When tetragonal Zr2HfGeO8 [I-4, #82] is calculated with MACE-MPA-0 (machine-learned potential), the alloy formation enthalpy from the I41/a parent compounds ZrGeO4 and ZrHfO4 is -8.017 meV/atom.